Computed values

Li4FeSbO6 (C2); r2SCAN+U; conduction-band effective mass: 28.00 m₀
TcMg$_2$N$_3$ (P$\bar{1}$, triclinic); r2SCAN; Tc 4d electron count per atom (filled states): 5.0; Tc 4d-band center vs. VBM (occupied states): -4.47 eV; N 2p electron count per atom (filled states): 4.5; N 2p-band center vs. VBM (occupied states): -3.91 eV
RhLa$_5$Se$_4$ (I4/mmm, tetragonal); r2SCAN+rVV10; Se 4p electron count per atom (filled states): 4.5; mean energy of the filled selenium 4p states measured from the Fermi level: -4.32 eV
BiLuCl$_6$ (C2, monoclinic); r2SCAN+rVV10; hole effective mass m$_h$* at 11° from the (100) normal: 2.2 m₀; hole effective mass at 11° from the c axis: 4.0 m₀; hole eff. mass (b direction): 5.3 m₀